Computed values

When wurtzite Al0.75Sc0.25N with Y on 16.7% of the cation sites (stress-free, one quasi-random Al28Sc12Y8N48 cell) is calculated with r2SCAN+rVV10 (remark: the same calculation in HSE06 missed its lab check), the calculated bandgap (counting any defect levels) is 3.34 eV.